Ti2WRu(110) slab (P4/mmm, tetragonal), 10.9 Å thick film | r²SCAN+SOC | computed energy gap: 0.0 eV
ScHfNi, (001)-oriented slab, roughly 8 angstroms thick, using the ordered phase's crystallographic axes | PBEsol | computed energy gap: 0.0 eV
Co3AuSn2 (P-3m1, trigonal) | HSE06 | computed energy gap: 0.0 eV
Zr4NbZn5(110) slab (P4/mmm, tetragonal), 4.8 Å thick film | HSE06 | computed energy gap: 0.0 eV
Nb5Ir4Pd(101) slab (P4/mmm, tetragonal), 11.2 Å thick film | SOGGA | computed energy gap: 0.0 eV
CaCu2Si (R-3m, rhombohedral) | r2SCAN | computed energy gap: 0.0 eV
Zr2NiZn3, (10-10)-oriented slab, thickness: approx. 9 Å, indexing: ordered cell, substitution: Li for outermost Zn | r2SCAN | computed energy gap: 0.0 eV
Ca3Mg4 (P63/m, hexagonal) | AM05 | computed energy gap: 0.0 eV